1. substrate-free HfO2 film 12 cation layers thick, cut parallel to the (101) plane of the non-polar Pbcn crystal, indexing cell: 4.9 × 5.7 × 5.2 Å, adsorbates: none: one-shot HSE06 on r2SCAN+rVV10 orbitals and geometries (remark: not checked against measurements) surface energy per unit area (mean of both faces) 1.64 J/m2, E − E(bulk monoclinic P21/c) 413.8 meV per cation, E(parent bulk) − E(monoclinic P21/c bulk) 65.4 meV per cation
2. polar Pca2₁ Hf0.5Zr0.5O2 with cation-site Sc and anion-site F fractions of 6.25% and 3.12% respectively, cell and ions relaxed to zero stress, single Hf15Zr15Sc2O62F2 SQS cell, single-domain state, 1 along the long axis, 3 along P measured from the fluorite phase: r2SCAN+rVV10 (remark: not checked against measurements) piezoelectric charge constant d33 -2.1 pm/V, piezoelectric charge constant d31 -2.4 pm/V, piezoelectric charge constant d32 -2.4 pm/V, piezoelectric charge constant d15 -2.8 pm/V, piezoelectric charge constant d24 6.8 pm/V, clamped-film piezoelectric coefficient d33,f along c -3.60 pm/V
3. orthorhombic NiSi (space group Pnma), (110) surface orientation, [001] transport direction, no grain boundaries, purely diffuse surface scattering: r2SCAN + a Boltzmann size-effect model (remark: not checked against measurements; its bulk resistivity comes from a calculation that missed its lab check) 295 K resistivity of a square nanowire, 5 nm × 5 nm cross-section 26.0 uOhm cm, 295 K resistivity of a square nanowire, 10 nm × 10 nm cross-section 18.4 uOhm cm, 295 K resistivity of a square nanowire, 20 nm × 20 nm cross-section 14.2 uOhm cm
4. clean C54-TiSi2(001) slab, surface Ti atom (bonded to H and 8 Si, and to Si of the adsorbate; 0.1 Å above the adsorbate-free surface's top heavy atom) beside intact adsorbed SiH2Cl2, areal coverage of 0.64 per square nanometer: r2SCAN on r2SCAN+rVV10 geometries (remark: the thin slab distorts; the surface is metastable, as it has a lower form; at best metastable, as a reacted form is lower) net Bader charge of the titanium atom in the ground state 1.30 e, Bader charge of Ti with the core hole (hole charge included) 0.90 e